HfZr2VN4 (space group Pmmm); DFT-PBEsol; bulk modulus B0: 255 GPa